Simulation summary

rock-salt-structured BaO with Ba-site Ca substitution (4 in 16 f.u.), one quasi-random cell, stress-free, space group P1 by r²SCAN+rVV10 (remark: not checked against measurements) => mean bond length of Ba 2.714 Å, shortest bond of Ba 2.604 Å, effective coordination number of Ba 5.8, largest displacement of Ba from its ideal site 0.17 Å, mean bond length of Ca 2.456 Å, shortest bond of Ca 2.320 Å
BaZrO3 (perovskite, 8 f.u.) with 1 La-for-Ba and 1 Na-for-Ba substitutions, lowest arrangement found, stress-free, space group P-4m2 by r²SCAN+rVV10 (remark: not checked against measurements) => mean bond length of Ba 2.899 Å, shortest bond of Ba 2.723 Å, effective coordination number of Ba 10.8, largest displacement of Ba from its ideal site 0.04 Å, mean bond length of Na 2.819 Å, shortest bond of Na 2.647 Å